Calculated properties

β-Si3N4(0001) with 6.0 F and 6.0 NH per nm², band of the antisymmetric Si-N stretch of NH bonded to two Si (mixed with the bend of NH bonded to two Si; Si-F stretch of F bonded to Si; 9 modes per cell), cell covering 1.5 square nanometres
functional: r2SCAN+rVV10
remark: such values missed their lab check in r2SCAN+rVV10
harmonic wavenumber (intensity-weighted mean): 962 cm-1

H interstitial at the (11-21) twin boundary in WC-type TaN, solute in its most stable interstitial site, area per solute 0.66 nm²
functional: r2SCAN meta-GGA
remark: not checked against measurements
segregation energy from an interstitial site in bulk TaN (negative if bound): -0.16 eV

surface reaction SiClF$_3$* → SiF$_3$* + Cl* over ZrSi$_2$(021), Si-terminated, axes c < a < b
functional: harmonic transition-state theory on optB88-vdW//rev-vdW-DF2
remark: the same calculation in rev-vdW-DF2 missed its lab check on barriers; DFT didn't follow the whole path
log10 of the forward rate constant in s⁻¹ (200 °C): 5.7
log10 of the forward rate constant in s⁻¹ (300 °C): 6.7
log10 of the forward rate constant in s⁻¹ (400 °C): 7.4
log10 of the backward rate constant in s⁻¹ (300 °C, per site at unit coverages): -5.2
log10 of the reaction probability per collision from the gas (300 °C): -6.4

bare (100)-oriented silicon surface with asymmetric dimers in a primitive (2×2) pattern, C atom (bonded to 3 H and C; one of 6 alike) of intact adsorbed SiH2(NHtBu)2, surface concentration Γ = 0.42 nm⁻²
functional: r2SCAN ΔSCF on r2SCAN+rVV10 geometries
remark: its lab check passed, but had no case like this; at best metastable, as a reacted form is lower
core-level C 1s binding energy (from the vacuum level of the adsorbate-free surface, calibrated to one measured line): 289.62 eV